Computed values

We ran r2SCAN+rVV10 on TlYO2Br2 (space group P21/m) and found that its theoretical density is 5.74 g cm⁻³, its ΔE vs. competing phases is 71 meV/atom and its atomisation energy per atom is 4.50 eV per atom.
We ran r2SCAN+rVV10 on Cs1 Pd1 Te1 (space group C2/m) and found that its magnetic moment per atom is 0.0 μ_B/atom.